Calculated properties

At the PET-OMAD-S (machine-learned potential) level, CoGe2 in Fm-3m shows a shear modulus (VRH average) of 45.60 GPa, a Hill-averaged Young's modulus of 121.8 GPa, an elastic stiffness constant C11 of 188.8 GPa, an elastic stiffness constant C12 of 91.36 GPa, an elastic stiffness constant C44 of 43.64 GPa and a largest normal-mode wavenumber at the simulation cell's Brillouin-zone center of 248.7 cm^-1.
According to PET-MAD-S 1.6 (machine-learned potential), K3TeF in Pm-3m, #221 has an average volume per atom of 28.6 A^3/atom.
At the GGA-PBEsol level, Hf2CN4 in P-3m1 shows a ΘD (elastic) of 293.7 K.
At the GGA-PBEsol level, Ba4SbAs in P4/mmm, #123 shows an elastic stiffness constant C33 of 49.58 GPa, an elastic stiffness constant C44 of 6.34 GPa, a direction-averaged Drude plasma frequency of 2.349 eV, an unscreened plasma energy in the basal plane of 2.339 eV, a c-axis Drude plasma frequency of 2.370 eV and a direction-averaged ρλ of 33.23 10⁻¹⁶ Ω m².